Compound  Space group  Method  Volume [Å³ per atom]
SrCa<sub>2</sub>Cr<sub>3</sub>Ni<sub>3</sub>P<sub>6</sub>  F222, #22  DFT-PBEsol  15.6